First-principles data

orthorhombic Fr2Cu2TiTe4 (space group C222) was studied in PET-MAD-S 1.6+D3(BJ) (machine-learned potential), where its volume equals 33.0 Å³/atom.